DFT results

HgAs2S4 [P21/c]; r²SCAN (remark: the crystal is unstable); energy given off on taking up O2: 3.73 eV per molecule